First-principles data

* Gd8 O19 Si4 in P21, (100) surface plane: r2SCAN (remark: may be polar) surface energy 0.83 J/m2